Simulation summary

1. AlGaInMnO6 (P31m), transition: Curie: DFT-r2SCAN energy of disordered spins above the order 69 meV per spin, share of their size that disordered spins keep 102 %, change of pressure as the spins disorder 0.4 GPa
2. β-manganese dioxide, transition: Néel: r²SCAN+U energy of disordered spins above the order 9 meV per spin, share of their size that disordered spins keep 101 %, change of pressure as the spins disorder 0.4 GPa